## reaction IrCp(CO)2* + O* → IrCp(CO)* + CO2* on Ir(111) precovered with 5.0 O per nm², 1.61 nm² surface supercell
harmonic transition-state theory on r²SCAN+rVV10//rev-vdW-DF2 results
remark: the same calculation in rev-vdW-DF2 missed its lab check on clean surfaces' barriers; an adsorbate's ring lies on the surface, and has nearly left its metal; may be too fast, as any rise to the separated fragments isn't counted
log₁₀(k1/s⁻¹), forward step, per site with θ = 1 for each adsorbed reactant, T = 200 °C: -6.3
log₁₀(k1/s⁻¹), forward step, per site with θ = 1 for each adsorbed reactant, T = 300 °C: -2.8
log₁₀(k1/s⁻¹), forward step, per site with θ = 1 for each adsorbed reactant, T = 400 °C: -0.3

## reaction RhCp(CO)2* → Rh(cyclo[CCHCHCHCH])(CO)2* + H* on Rh(100)
harmonic transition-state theory on rev-vdW-DF2 results
remark: this method missed its lab check on barriers; an adsorbate's ring lies on the surface, and has nearly left its metal
log10(k1/s⁻¹), forward step, T = 200 °C: 9.0
log10(k1/s⁻¹), forward step, T = 300 °C: 9.7
log10(k1/s⁻¹), forward step, T = 400 °C: 10.3
log10 of the reverse rate coefficient in s⁻¹ per surface site at 300 °C, for unit coverages of the reacting species: 3.2

## reaction Mo(C6H6)2* + O* → Mo(cyclo[CCHCHCHCHCH])(C6H6)* + OH* on Mo(321) precovered with 10.8 O per nm², 1.67 nm² surface supercell
harmonic transition-state theory on RPBE//rev-vdW-DF2 results
remark: includes a transfer of charge that depends on the cell, and is probably overstated; an adsorbed state may be short-lived; it may split as it lands; the barrier may be too high, as the path starts above the reactants' lowest state; may be too fast, as any rise to the separated fragments isn't counted
log₁₀(k1/s⁻¹), forward step, per site with θ = 1 for each adsorbed reactant, T = 200 °C: -27.1
log₁₀(k1/s⁻¹), forward step, per site with θ = 1 for each adsorbed reactant, T = 300 °C: -20.3
log₁₀(k1/s⁻¹), forward step, per site with θ = 1 for each adsorbed reactant, T = 400 °C: -15.6

## the reaction RuF5* → RuF4* + F* on Ru(0001) precovered with 11.8 F per nm², 1.02 nm² cell
harmonic transition-state theory on r²SCAN+rVV10//rev-vdW-DF2 results
remark: the same calculation in rev-vdW-DF2 missed its lab check on clean surfaces' barriers; an adsorbed state may be short-lived; the barrier may be too high, as the path starts above the reactants' lowest state; may be too fast, as any rise to the separated fragments isn't counted
log10(k1/s⁻¹), forward step, T = 200 °C: 6.1
log10(k1/s⁻¹), forward step, T = 300 °C: 7.5
log10(k1/s⁻¹), forward step, T = 400 °C: 8.6